Calculated properties

1. Ru self-diffusion along the Σ13 (31-40)[0001] symmetric tilt grain boundary in hcp Ru: RPBE (remark: the same calculation in r2SCAN missed its lab check) diffusion barrier of the Ru vacancy along [0001] 1.02 eV, diffusion barrier of the Ru vacancy along [5-720] 1.15 eV, E_m(Ru_i) along [0001], self-interstitial 0.53 eV